With r2SCAN meta-GGA, we obtain for Heᵢ in L12 TiAl₃ (Pm3̄m, No. 221) a binding energy of one added He atom of -3.47 eV, a volume that one added He atom takes up of 8.5 Å³ and a change of the cell's net moment with one He atom added of 0.00 μB. Calculations on Heᵢ in tetragonal Sc₁₁Ge₁₀ (I4/mmm, No. 139) with r2SCAN meta-GGA yield a binding energy of one added He atom of -2.06 eV, a volume that one added He atom takes up of 9.6 Å³ and a change of the cell's net moment with one He atom added of 0.00 μB. With r2SCAN meta-GGA, we obtain for Heᵢ in orthorhombic Sc₄HfN₅ (Immm, No. 71) a binding energy of one added He atom of -3.48 eV, a volume that one added He atom takes up of 5.0 Å³ and a change of the cell's net moment with one He atom added of 0.00 μB. Calculations on Heᵢ in L21 ScPd₂Ga with r2SCAN meta-GGA (remark: in a cell of 16 atoms) yield a binding energy of one added He atom of -3.04 eV and a volume that one added He atom takes up of 16.6 Å³. With r2SCAN meta-GGA, we obtain for Heᵢ in rhombohedral Hf₁₂ZrN₇ (R3̄, No. 148) a binding energy of one added He atom of -2.87 eV, a volume that one added He atom takes up of 4.9 Å³ and a change of the cell's net moment with one He atom added of 0.00 μB. Calculations on Heᵢ in hexagonal MoN₂ (P6̄m2, No. 187) with r2SCAN meta-GGA (remark: in a cell of 24 atoms) yield a binding energy of one added He atom of -3.03 eV and a volume that one added He atom takes up of 3.5 Å³. Calculations on Heᵢ in tetragonal TlTb₅Te₄ (I4/m, No. 87) with r2SCAN+rVV10 (remark: 4f moments left out) yield a binding energy of one added He atom of -1.60 eV, a volume that one added He atom takes up of 9.6 Å³ and a change of the cell's net moment with one He atom added of 0.00 μB. Calculations on Heᵢ in hexagonal Nb₅N₆ (P6₃/mcm, No. 193) with r2SCAN meta-GGA yield a binding energy of one added He atom of -0.98 eV, a volume that one added He atom takes up of 2.1 Å³ and a change of the cell's net moment with one He atom added of 0.00 μB.